gaseous AsMe2Ph, name: dimethyl(phenyl)arsine by binary-encounter-Bethe (BEB) theory on Hartree-Fock orbitals with an ωB97M-V threshold (remark: not checked against measurements) => total electron-impact ionization cross section at 70 eV 22.9 Å², total electron-impact ionization cross section at 100 eV 21.9 Å², total electron-impact ionization cross section at 200 eV 17.0 Å², total electron-impact ionization cross section at 500 eV 9.81 Å², total electron-impact ionization cross section at 1000 eV 5.91 Å²
gaseous MoCl2Br, name: bromodichloromolybdenum by binary-encounter-Bethe (BEB) theory on Hartree-Fock orbitals with an ωB97M-V threshold (remark: not checked against measurements; Hartree-Fock's electronic state may differ from DFT's) => total electron-impact ionization cross section at 70 eV 13.8 Å², total electron-impact ionization cross section at 100 eV 13.3 Å², total electron-impact ionization cross section at 200 eV 10.4 Å², total electron-impact ionization cross section at 500 eV 6.02 Å², total electron-impact ionization cross section at 1000 eV 3.63 Å²
gaseous BF(NH3), name: amminefluoroboron by binary-encounter-Bethe (BEB) theory on Hartree-Fock orbitals with an ωB97M-V threshold (remark: not checked against measurements) => total electron-impact ionization cross section at 70 eV 5.87 Å², total electron-impact ionization cross section at 100 eV 5.85 Å², total electron-impact ionization cross section at 200 eV 4.84 Å², total electron-impact ionization cross section at 500 eV 2.95 Å², total electron-impact ionization cross section at 1000 eV 1.82 Å²
gaseous V(O)H, name: hydridooxovanadium by binary-encounter-Bethe (BEB) theory on Hartree-Fock orbitals with an ωB97M-V threshold (remark: not checked against measurements; Hartree-Fock's electronic state may differ from DFT's) => total electron-impact ionization cross section at 70 eV 5.62 Å², total electron-impact ionization cross section at 100 eV 5.58 Å², total electron-impact ionization cross section at 200 eV 4.68 Å², total electron-impact ionization cross section at 500 eV 2.91 Å², total electron-impact ionization cross section at 1000 eV 1.81 Å²
gaseous B(allyl)Cl2, name: (allyl)dichloroborane by binary-encounter-Bethe (BEB) theory on Hartree-Fock orbitals with an ωB97M-V threshold (remark: not checked against measurements) => total electron-impact ionization cross section at 70 eV 14.6 Å², total electron-impact ionization cross section at 100 eV 14.2 Å², total electron-impact ionization cross section at 200 eV 11.1 Å², total electron-impact ionization cross section at 500 eV 6.47 Å², total electron-impact ionization cross section at 1000 eV 3.90 Å²
gaseous CuF(dmap), name: (1-dimethylamino-2-propoxo)fluorocopper by binary-encounter-Bethe (BEB) theory on Hartree-Fock orbitals with an ωB97M-V threshold (remark: not checked against measurements; Hartree-Fock's electronic state may differ from DFT's) => total electron-impact ionization cross section at 70 eV 18.2 Å², total electron-impact ionization cross section at 100 eV 18.6 Å², total electron-impact ionization cross section at 200 eV 16.0 Å², total electron-impact ionization cross section at 500 eV 10.1 Å², total electron-impact ionization cross section at 1000 eV 6.37 Å²
gaseous SnClBr, name: bromochlorotin by binary-encounter-Bethe (BEB) theory on Hartree-Fock orbitals with an ωB97M-V threshold (remark: not checked against measurements) => total electron-impact ionization cross section at 70 eV 11.1 Å², total electron-impact ionization cross section at 100 eV 10.3 Å², total electron-impact ionization cross section at 200 eV 7.62 Å², total electron-impact ionization cross section at 500 eV 4.23 Å², total electron-impact ionization cross section at 1000 eV 2.50 Å²
gaseous PH(tBu), name: (tert-butyl)hydridophosphorus by binary-encounter-Bethe (BEB) theory on Hartree-Fock orbitals with an ωB97M-V threshold (remark: not checked against measurements) => total electron-impact ionization cross section at 70 eV 14.6 Å², total electron-impact ionization cross section at 100 eV 14.0 Å², total electron-impact ionization cross section at 200 eV 10.8 Å², total electron-impact ionization cross section at 500 eV 6.24 Å², total electron-impact ionization cross section at 1000 eV 3.75 Å²
gaseous SiF2(OSiH3), name: difluoro(siloxo)silicon by binary-encounter-Bethe (BEB) theory on Hartree-Fock orbitals with an ωB97M-V threshold (remark: not checked against measurements) => total electron-impact ionization cross section at 70 eV 8.78 Å², total electron-impact ionization cross section at 100 eV 8.93 Å², total electron-impact ionization cross section at 200 eV 7.56 Å², total electron-impact ionization cross section at 500 eV 4.69 Å², total electron-impact ionization cross section at 1000 eV 2.91 Å²
gaseous SnH3(OSiMe3), name: trihydrido(trimethylsiloxo)tin by binary-encounter-Bethe (BEB) theory on Hartree-Fock orbitals with an ωB97M-V threshold (remark: not checked against measurements) => total electron-impact ionization cross section at 70 eV 17.8 Å², total electron-impact ionization cross section at 100 eV 17.1 Å², total electron-impact ionization cross section at 200 eV 13.4 Å², total electron-impact ionization cross section at 500 eV 7.74 Å², total electron-impact ionization cross section at 1000 eV 4.66 Å²
gaseous TeH(SH), name: hydrido(sulfanyl)tellurium by binary-encounter-Bethe (BEB) theory on Hartree-Fock orbitals with an ωB97M-V threshold (remark: not checked against measurements) => total electron-impact ionization cross section at 70 eV 9.54 Å², total electron-impact ionization cross section at 100 eV 8.72 Å², total electron-impact ionization cross section at 200 eV 6.33 Å², total electron-impact ionization cross section at 500 eV 3.47 Å², total electron-impact ionization cross section at 1000 eV 2.04 Å²
gaseous MeNHNH2, name: methylhydrazine by binary-encounter-Bethe (BEB) theory on Hartree-Fock orbitals with an ωB97M-V threshold (remark: not checked against measurements) => total electron-impact ionization cross section at 70 eV 7.73 Å², total electron-impact ionization cross section at 100 eV 7.65 Å², total electron-impact ionization cross section at 200 eV 6.20 Å², total electron-impact ionization cross section at 500 eV 3.69 Å², total electron-impact ionization cross section at 1000 eV 2.25 Å²